Simulation summary

Crystal & Case & Theory & Remark & 295 K ordinary Hall coeff. (low field, B along a, − for electrons, + for holes) [×10⁻¹⁰ m³/C] & R$_{H}$ (ordinary, B → 0, B ∥ c, T = 295 K, negative if electron-like) [×10⁻¹⁰ m³/C] & Orientation-averaged normal Hall coefficient at 295 K (low field, negative for n-type conduction) [×10⁻¹⁰ m³/C] \\
\hline
Bi2Te3-type In$_{2}$Te$_{3}$ & at the r2SCAN equilibrium geometry & LAK + Boltzmann transport with a constant relaxation time & the same calculation in r2SCAN missed its lab check on Hall coefficients for a constant mean free path; without dispersion, so weakly bound layers or chains may lie too far apart; so anisotropic that a polycrystal's value can lie far from the mean & -74.1 & -88.4 & -78.9 \\